With r2SCAN, we obtain for Ni₃SiB (C2/m) a colour CIELAB (L*) of 77, a colour CIELAB (a*) of 1, a colour CIELAB (b*) of 5 and a colour CIELAB (C*) of 5.
With r2SCAN, we obtain for Ga₄AuPtSr₂ (Amm2) a colour CIELAB (L*) of 76, a colour CIELAB (a*) of 5, a colour CIELAB (b*) of 5 and a colour CIELAB (C*) of 7.
With r2SCAN, we obtain for Sn₃GaNi₄Y₂ (P-4m2) a colour CIELAB (L*) of 73, a colour CIELAB (a*) of 3, a colour CIELAB (b*) of 6 and a colour CIELAB (C*) of 7.
With r2SCAN, we obtain for In₂Rh₂Ca (P4/mbm) a colour CIELAB (L*) of 75, a colour CIELAB (a*) of 7, a colour CIELAB (b*) of 4 and a colour CIELAB (C*) of 8.
Calculations on GaInRh₂Sc₄ (R-3m) with r2SCAN yield a colour CIELAB (L*) of 61, a colour CIELAB (a*) of 5, a colour CIELAB (b*) of -15 and a colour CIELAB (C*) of 16.
Calculations on Mo₆TbSe₈ Chevrel phase with r2SCAN yield a colour CIELAB (L*) of 72, a colour CIELAB (a*) of 0.00, a colour CIELAB (b*) of 1 and a colour CIELAB (C*) of 1.
Calculations on Ga₂SrBa₂ (P-3m1) with r2SCAN yield a colour CIELAB (L*) of 80, a colour CIELAB (a*) of -2, a colour CIELAB (b*) of 3 and a colour CIELAB (C*) of 4.
Calculations on ZnCuNb (P2₁/m) with r2SCAN yield a colour CIELAB (L*) of 80, a colour CIELAB (a*) of 1, a colour CIELAB (b*) of 2 and a colour CIELAB (C*) of 2.
With r2SCAN, we obtain for Ni₃LaSi₂ (P6₃/mmc) a colour CIELAB (L*) of 75, a colour CIELAB (a*) of 1, a colour CIELAB (b*) of 0.00 and a colour CIELAB (C*) of 1.
Calculations on ZrTe₂ (P6₃mc) with r²SCAN+rVV10 yield a colour CIELAB (L*) of 63, a colour CIELAB (a*) of 16, a colour CIELAB (b*) of 12 and a colour CIELAB (C*) of 20.
Calculations on W₃V₁₃ (Amm2) with r2SCAN yield a colour CIELAB (L*) of 79, a colour CIELAB (a*) of -2, a colour CIELAB (b*) of 1 and a colour CIELAB (C*) of 2.
With r2SCAN, we obtain for ZnGa5Sn (P4/mmm) a colour CIELAB (L*) of 95, a colour CIELAB (a*) of 0.00, a colour CIELAB (b*) of 1 and a colour CIELAB (C*) of 1.
With r2SCAN, we obtain for PtAu2Sn6 (P-31m) a colour CIELAB (L*) of 87, a colour CIELAB (a*) of -1, a colour CIELAB (b*) of 0.00 and a colour CIELAB (C*) of 1.
With r2SCAN, we obtain for Zn₆Au₆Y (Immm) a colour CIELAB (L*) of 87, a colour CIELAB (a*) of -2, a colour CIELAB (b*) of 3 and a colour CIELAB (C*) of 3.
With r2SCAN, we obtain for Pt₃YB (P2₁/m) a colour CIELAB (L*) of 77, a colour CIELAB (a*) of 1, a colour CIELAB (b*) of 3 and a colour CIELAB (C*) of 3.
Calculations on SmTe₂ (P4/nmm) with r²SCAN+rVV10 yield a colour CIELAB (L*) of 59, a colour CIELAB (a*) of 6, a colour CIELAB (b*) of -13 and a colour CIELAB (C*) of 14.